Within DFT-r2SCAN, an O atom (bonded to 1 In and 2 Ga; 3.13 Å from the defect) at an O vacancy holding two H (charge +2; as one H on metal and a hydroxyl; the missing O was bonded to 2 In and 2 Zn; nearest metals In at 2.0 Å, In at 2.2 Å, Zn at 2.2 Å, Zn at 2.3 Å and Ga at 3.4 Å) in underdense amorphous InGaZnO4 of density 5.24 g/cm³ (remark: such values missed their lab check; a learned potential made the glass) is found to have a C_Q(¹⁷O) of 5.08 MHz and a η_Q of 0.33.